Simulation summary

Compound; Symmetry; System; Theory; Remark; Result
tetragonal Ti4N3 (titanium nitride); I4/mmm; -; LDA; -; N(E) within ~0.2 eV of EF 0.523 states/eV per atom
Ti3Pt; Pm-3m; -; rMS-RPBEl; -; "N(E) within ~0.2 eV of EF 1.447 states/eV per atom; mean Fermi velocity ⟨vF⟩ 2.158 10⁵ m/s"
orthorhombic intermetallic ZrW3; Immm; -; r2SCAN; -; "N(E) within ~0.2 eV of EF 0.657 states/eV per atom; mean Fermi velocity ⟨vF⟩ 5.134 10⁵ m/s"
trigonal intermetallic PtCo4Ni; P3m1; -; PBEsol; -; "N(E) within ~0.2 eV of EF 0.953 states/eV per atom; spin polarisation of the electronic states near the Fermi level -65.88 %; largest atomic spin magnetic moment 1.785 μB; μ_orb of the most magnetic element 0.079 μB"
monoclinic HfVSe2Te2; Cm; -; MS-PBEl; doubtful; N(E) within ~0.2 eV of EF 0.329 states/eV per atom
tetragonal intermetallic Pt2NiAl3; P-4m2; at a pressure of 8 GPa; WC; -; N(E) within ~0.2 eV of EF 0.485 states/eV per atom
tetragonal intermetallic Ag4Mg5Tl; P4/mmm; (001)-plane biaxial strain: +4.5%; LDA; -; N(E) within ~0.2 eV of EF 0.322 states/eV per atom
trigonal Mg2Ti4CN; P-3m1; -; HSE06; -; N(E) within ~0.2 eV of EF 0.364 states/eV per atom
cubic intermetallic AuCu; Pm-3m; +2.4% biaxial (001) strain at constant perpendicular cell length; HSE06; -; "N(E) within ~0.2 eV of EF 0.237 states/eV per atom; mean Fermi velocity ⟨vF⟩ 15.12 10⁵ m/s"
CsFe2Bi2; I4/mmm; -; optB88-vdW; -; "N(E) within ~0.2 eV of EF 0.475 states/eV per atom; spin polarisation of the electronic states near the Fermi level 10.33 %; largest atomic spin magnetic moment 2.225 μB"
Ta2Co2Al; P4/mbm; -; WC; -; N(E) within ~0.2 eV of EF 0.624 states/eV per atom
cubic Ti2Ir6B (titanium iridium boride); Fm-3m; -; r2SCAN; -; N(E) within ~0.2 eV of EF 0.344 states/eV per atom
tetragonal intermetallic Ag3Cu4; I4/mmm; (001)-plane biaxial strain: -2%; BLYP; -; N(E) within ~0.2 eV of EF 0.287 states/eV per atom
Sn2SSe3; P3m1; on the lattice of W2SSe3; r²SCAN+rVV10; -; N(E) within ~0.2 eV of EF 0.504 states/eV per atom
Ru3Ni; P4/mmm; -; rMS-RPBEl; -; "N(E) within ~0.2 eV of EF 1.279 states/eV per atom; mean Fermi velocity ⟨vF⟩ 3.978 10⁵ m/s"
tetragonal Y2RuZnC (yttrium ruthenium zinc carbide); P4/mmm; (100)-plane biaxial strain: -2%; optPBE-vdW; -; "N(E) within ~0.2 eV of EF 0.327 states/eV per atom; total energy per atom referenced to zero strain 16.44 meV atom⁻¹; mean in-plane stress σ∥ (positive = tensile) -7.106 GPa"
hexagonal Sr2Ag2PSb; P-6m2; at a pressure of 1.5 GPa; PBEsol; -; N(E) within ~0.2 eV of EF 0.064 states/eV per atom
rhombohedral intermetallic Sc4Ag2NiAl; R-3m; -; r2SCAN; -; "N(E) within ~0.2 eV of EF 0.723 states/eV per atom; VRH shear modulus G 34.96 GPa; E_VRH 93.16 GPa; C11 141.6 GPa; C12 80.78 GPa; C13 54.66 GPa"
tetragonal intermetallic BaCuAg2In; I4mm; under uniaxial strain of +3% in the [001] direction; BEEF-vdW; -; N(E) within ~0.2 eV of EF 0.544 states/eV per atom
hexagonal intermetallic ZnAu2Ga; P63/mmc; at a pressure of 5 GPa; PBEsol; -; N(E) within ~0.2 eV of EF 0.190 states/eV per atom
AuIn2; Fm-3m; -; r2SCAN; -; "N(E) within ~0.2 eV of EF 0.331 states/eV per atom; mean Fermi velocity ⟨vF⟩ 12.17 10⁵ m/s"
Ti3STe5; P3m1; -; LDA; -; N(E) within ~0.2 eV of EF 0.465 states/eV per atom
cubic RhCo3C (rhodium cobalt carbide); Pm-3m; at the lattice parameters of RhCo3N; PBEsol; -; "N(E) within ~0.2 eV of EF 1.625 states/eV per atom; spin polarisation of the electronic states near the Fermi level -31.16 %; VRH shear modulus G 89.05 GPa; E_VRH 233.6 GPa; C11 370.9 GPa; C12 125.0 GPa"
cubic ZnN (zinc nitride); F-43m; -; LDA; -; "N(E) within ~0.2 eV of EF 0.756 states/eV per atom; mean Fermi velocity ⟨vF⟩ 4.627 10⁵ m/s"
orthorhombic PtSi4 (platinum silicide); Ccce; at a pressure of 7.5 GPa; HSE12s; -; N(E) within ~0.2 eV of EF 0.067 states/eV per atom
tetragonal intermetallic La2Ir3CuZn4; P-4m2; at the lattice parameters of La2Ir3CuAl4; LDA; -; N(E) within ~0.2 eV of EF 0.409 states/eV per atom
rhombohedral BC2V6; R-3; +1% biaxial (0001) strain at constant perpendicular cell length; BEEF-vdW; -; N(E) within ~0.2 eV of EF 0.862 states/eV per atom
tetragonal Al2GaSb2As; I4mm; -; LDA (VWN); -; N(E) within ~0.2 eV of EF 0.519 states/eV per atom
hexagonal intermetallic Y3Au2Cd3; P-62m; -; PBEsol; doubtful; N(E) within ~0.2 eV of EF 0.811 states/eV per atom
hexagonal Nb3Co3GeSi2; P-6; -; PBEsol; -; "N(E) within ~0.2 eV of EF 0.844 states/eV per atom; spin polarisation of the electronic states near the Fermi level -10.84 %; largest atomic spin magnetic moment 0.258 μB"
trigonal TiCo2PtSi5 (titanium cobalt platinum silicide); P3m1; -; MS-PBEl; -; N(E) within ~0.2 eV of EF 0.433 states/eV per atom
rhombohedral EuNi4Sb2 (europium nickel antimonide); R-3m; -; r2SCAN; -; "N(E) within ~0.2 eV of EF 0.807 states/eV per atom; spin polarisation of the electronic states near the Fermi level 32.32 %; largest atomic spin magnetic moment 6.887 μB"